Simulation summary

formula & case & functional & remark & result \\
\hline
shorted capacitor of wurtzite Al0.67Sc0.33N (0001) on Mo(110) and under Ru(0001) & 8 cation planes thick, ordered alloy with zigzag chains of the rarer cation, bcc Mo and hcp Ru strained to fit the film, abrupt single-domain model, at the top electrode & TASK on r2SCAN+rVV10 geometries & the same calculation in r2SCAN+rVV10 missed its lab check; includes any change in the interface's bonding & change in the electron barrier on polarization switching (pointing away from the electrode minus toward it) -0.02 eV \\
wurtzite Al$_{0.67}$Sc$_{0.33}$N(0001) film sandwiched between two Mo(110) electrodes under short-circuit boundary conditions & 8 cation planes thick, ordered alloy with zigzag chains of the rarer cation, bcc Mo strained to fit the film, abrupt single-domain model, with W in place of the metal of the electrode's first plane at its top interface, at the top electrode & LDA on r2SCAN+rVV10 geometries & the same calculation in r2SCAN+rVV10 missed its lab check; includes any change in the interface's bonding & change in the electron barrier on polarization switching (pointing away from the electrode minus toward it) -0.43 eV \\
TiN/AlN/TiN stack in short circuit ((0001)-oriented wurtzite film, Ti-terminated (111) electrodes) & 8 cation planes thick, rock-salt TiN strained to fit the film, abrupt single-domain model, with 1 N added for each outermost cation at its top interface, at the top electrode & PBEsol on r2SCAN+rVV10 geometries & the same calculation in r2SCAN+rVV10 missed its lab check; an electrode reconstructed; includes any change in the interface's bonding & change in the electron barrier on polarization switching (pointing away from the electrode minus toward it) 0.64 eV \\
a shorted capacitor of wurtzite Al0.75Y0.25N (0001) between W(110) electrodes & 8 cation planes thick, ordered alloy with zigzag chains of the rarer cation, bcc W strained to fit the film, single domain & RPBE on r2SCAN+rVV10 geometries & the same calculation in r2SCAN+rVV10 missed its lab check; the electrode is strained by up to 5.4%; an interface reacted; includes any change in the interface's bonding & change in the electron barrier on polarization switching (pointing away from the electrode minus toward it) -0.80 eV \\
ferroelectric o-phase (Pca21) ZrO$_{2}$ (001) layer between two grounded W (110) contacts & 8 cation planes thick, bcc W strained to fit the film, abrupt single-domain model, polarization counted from cubic fluorite, with 1/2 F added for each outermost cation at its top interface, at the bottom electrode & RPBE on r2SCAN+rVV10 geometries & the same calculation in r2SCAN+rVV10 missed its lab check; includes any change in the interface's bonding & change in the electron barrier on polarization switching (pointing away from the electrode minus toward it) -0.30 eV \\
VN/Ga$_{0.67}$Sc$_{0.33}$N/VN stack in short circuit ((0001)-oriented wurtzite film, N-terminated (111) electrodes) & idealized single-domain stack with sharp interfaces, film of 8 cation planes with minority cations ordered in zigzag chains, its in-plane lattice imposed on VN (NaCl prototype) & r2SCAN+rVV10 & this method missed its lab check; an electrode reconstructed; includes any change in the interface's bonding & change in the electron barrier on polarization switching (pointing away from the electrode minus toward it) 0.36 eV; effective screening length 0.014 Å \\
a shorted capacitor of wurtzite Al0.75Y0.25N (0001) between Ni(111) electrodes & 8 cation planes thick, ordered alloy with zigzag chains of the rarer cation, fcc Ni strained to fit the film, abrupt single-domain model & RPBE on r2SCAN+rVV10 geometries & the same calculation in r2SCAN+rVV10 missed its lab check; includes any change in the interface's bonding & change in the electron barrier on polarization switching (pointing away from the electrode minus toward it) -0.40 eV \\
shorted metal-ferroelectric-metal structure of Pca2_1 Hf$_{0.5}$Zr$_{0.5}$O$_{2}$(001) with Ti-terminated TiN(111) as top and bottom electrodes & 8 cation planes thick, ordered alloy, rock-salt TiN strained to fit the film, abrupt single-domain model, polarization counted from cubic fluorite, with 1/6 O added for each outermost cation at its top interface, at the top electrode & PBEsol on r2SCAN+rVV10 geometries & the same calculation in r2SCAN+rVV10 missed its lab check; sensitive to spin; includes any change in the interface's bonding & change in the electron barrier on polarization switching (pointing away from the electrode minus toward it) 0.12 eV \\